Computed values

* zinc-blende InP (F-43m), As on In's site, charge +1, 1 unpaired electron, no free-carrier scattering, 1e20 defects/cm³: HSE06 (partly with r²SCAN force constants) + T-matrix and Boltzmann transport (remark: the same calculation in r2SCAN missed its lab check on dopants that give free carriers; leaves out scattering by the defect's spin or reorientation; from a small supercell, whose images affect the defect strongly) mean inverse phonon lifetime at 0.5 THz from the defect mass difference alone 0.0055 ns⁻¹, mean inverse phonon lifetime at 1 THz from the defect mass difference alone 0.11 ns⁻¹, mean inverse phonon lifetime at 1.5 THz from the defect mass difference alone 0.88 ns⁻¹, mean inverse phonon lifetime at 2 THz from the defect mass difference alone 6.2 ns⁻¹, mean inverse phonon lifetime at 3 THz from the defect mass difference alone 34 ns⁻¹
* zinc-blende ZnSe (F-43m), Ga on Zn's site, charge +1, no free-carrier scattering, 1e20 defects/cm³: r²SCAN + T-matrix and Boltzmann transport (remark: this method missed its lab check on dopants that give free carriers) mean inverse phonon lifetime at 0.5 THz from the defect mass difference alone 8.1e-05 ns⁻¹, mean inverse phonon lifetime at 1 THz from the defect mass difference alone 0.0019 ns⁻¹, mean inverse phonon lifetime at 1.5 THz from the defect mass difference alone 0.021 ns⁻¹, mean inverse phonon lifetime at 2 THz from the defect mass difference alone 0.17 ns⁻¹, mean inverse phonon lifetime at 3 THz from the defect mass difference alone 0.25 ns⁻¹
* GaInZnO$_{4}$ (R3m), yttrium dopant on a gallium site, ordered structure, neutral charge state, defect concentration 1×10²⁰ cm⁻³: PBEsol (partly with r²SCAN force constants) + T-matrix and Boltzmann transport (remark: the same calculation in r2SCAN missed its lab check; the real, disordered material conducts heat much less well) mean inverse phonon lifetime at 1.5 THz from the defect mass difference alone 0.048 ns⁻¹
* ZB InAs, manganese dopant on an indium site, q = -1, S = 5/2, without phonon–carrier scattering, n$_{def}$ = 1×10²⁰ cm⁻³: HSE06 (partly with r²SCAN force constants) + T-matrix and Boltzmann transport (remark: the same calculation in r2SCAN missed its lab check on dopants that give free carriers; leaves out scattering by the defect's spin or reorientation; the change in the bonds probably reaches beyond the atoms calculated) mean inverse phonon lifetime at 0.5 THz from the defect mass difference alone 0.015 ns⁻¹, mean inverse phonon lifetime at 1 THz from the defect mass difference alone 0.33 ns⁻¹, mean inverse phonon lifetime at 1.5 THz from the defect mass difference alone 3.8 ns⁻¹, mean inverse phonon lifetime at 2 THz from the defect mass difference alone 22 ns⁻¹
* 3C-SiC, copper dopant on a silicon site, q = -1, S = 2/2, without phonon–carrier scattering, n$_{def}$ = 1×10²⁰ cm⁻³: HSE06 (partly with r²SCAN force constants) + T-matrix and Boltzmann transport (remark: the same calculation in r2SCAN missed its lab check on dopants that give free carriers; leaves out scattering by the defect's spin or reorientation; rough, as its electronic state depends on the k-points) mean inverse phonon lifetime at 2 THz from the defect mass difference alone 0.12 ns⁻¹, mean inverse phonon lifetime at 3 THz from the defect mass difference alone 0.72 ns⁻¹, mean inverse phonon lifetime at 4 THz from the defect mass difference alone 3.1 ns⁻¹, mean inverse phonon lifetime at 6 THz from the defect mass difference alone 47 ns⁻¹, mean inverse phonon lifetime at 8 THz from the defect mass difference alone 120 ns⁻¹, mean inverse phonon lifetime at 12 THz from the defect mass difference alone 46 ns⁻¹